| Compound | Symmetry | Theory | Mean distance from the Li site to its 12 nearest neighbours [Å] |
|---|---|---|---|
| Ni4LiSb | C2/m, #12 | r2SCAN meta-GGA | 2.600 |